DFT (r2SCAN) gives Mg4Zn2Ga5 (P2/m) an elastic stiffness constant C44 of 25.9 GPa, an elastic stiffness constant C55 of 24.5 GPa, an elastic stiffness constant C66 of 27.0 GPa, an elastic stiffness constant C15 of -3.7 GPa, an elastic stiffness constant C25 of -0.7 GPa and an elastic stiffness constant C35 of -2.1 GPa.
DFT (r2SCAN) gives HfRh6Ga (P4/mmm) an elastic stiffness constant C11 of 394 GPa, an elastic stiffness constant C12 of 120 GPa, an elastic stiffness constant C13 of 199 GPa, an elastic stiffness constant C33 of 324 GPa, an elastic stiffness constant C44 of 148 GPa and an elastic stiffness constant C66 of 50.1 GPa.
DFT (r2SCAN) gives tetragonal CeCoSi (P4/nmm) a width of the hyperbolic frequency range of 0.00 eV and an average interband ε₂ between 800 and 2500 nm of 28.
r2SCAN+rVV10 predicts that monoclinic Bi₃Te₄O₁₀Cl₅ (C2/m) has a minimum Te–O interatomic distance of 1.83 Å, a minimum Bi–O interatomic distance of 2.20 Å, a minimum Bi–Cl interatomic distance of 2.67 Å, a minimum Te–Cl interatomic distance of 3.03 Å and a minimum Cl–O interatomic distance of 3.18 Å.
DFT (r2SCAN) gives VMn2Fe5 (I4/mmm) an E_form of 0.05 eV/atom.
r2SCAN+rVV10 gives monoclinic Na₂LaNdSe₄ (P2/m) an atomic volume of 27.4 Å³/atom.
DFT (r2SCAN) gives tetragonal TbCu₂Ge₂ (I4/mmm) a ħω_p (intraband, unscreened) of 4.94 eV, a minimum unscreened ħω_p over polarizations of 4.82 eV, a ħω of the lowest plasmon of 16.12 eV, a plasmonic figure of merit −ε′/ε″ at 633 nm of 0.09, a solar absorptivity of the opaque material of 45 % and a luminous transmittance T_lum for a 10 nm thin film of 30 %.
DFT (r2SCAN) gives hexagonal TiAu₃Al₂ (P6₃/mmc) a logarithmic volume derivative of the magnetic moment of 2.09 and a hydrostatic bulk modulus of 120 GPa.
DFT (r2SCAN) predicts that monoclinic ordered PdGe₀.₂₅Si₀.₇₅ (Pm) has a ħω_p (intraband, unscreened) of 5.28 eV, a minimum unscreened ħω_p over polarizations of 4.80 eV, a ħω of the lowest plasmon of 18.77 eV, a solar absorptivity of the opaque material of 44 %, a luminous transmittance T_lum for a 10 nm thin film of 24 % and a width of the hyperbolic frequency range of 0.00 eV.
DFT (r2SCAN) gives tetragonal Sc₂Rh₅GeB₂ (P4/mbm) an elastic stiffness constant C11 of 357 GPa, an elastic stiffness constant C12 of 144 GPa, an elastic stiffness constant C13 of 149 GPa, an elastic stiffness constant C33 of 349 GPa, an elastic stiffness constant C44 of 95.9 GPa and an elastic stiffness constant C66 of 129 GPa.
DFT (r2SCAN) predicts that tetragonal La₂Au₃ZnGa₄ (P4̄m2) has an E_form of -0.73 eV/atom.
r2SCAN+rVV10 predicts that monoclinic Y₆SnTe₂Se₃ (C2/m) has a K0 of 73 GPa.
r2SCAN+rVV10 predicts that orthorhombic CsSmHgTe₃ (Cmcm) has an energy separation ΔE to the next valence band of 0.10 eV.
r2SCAN+rVV10 predicts that 3R graphite (carbon) has an electric field gradient Vzz at C of 2.50 ×10²¹ V/m² and a (Vxx − Vyy)/Vzz at the C site of 0.00.
DFT (r2SCAN) predicts that orthorhombic CaCu (Cmcm) has a K0 of 40 GPa.
r2SCAN+rVV10 gives triclinic C₁₀H₉F₂N₃O (P1̄) an effective mass mn* for electrons 8° away from the a axis of 2.8 m₀, an electron mass 12° off the [011̄] direction of 6.6 m₀ and an electron mass 10° off the [011] direction of 41 m₀.